With DFT (r2SCAN), we obtain for Ga2NbO5 in P1, No. 1 a computed band gap E_g of 2.82 eV.
Calculations on Li3CaMnN3 in R-3 with DFT (r2SCAN) yield a mean atomic volume of 10.8 Å³/atom.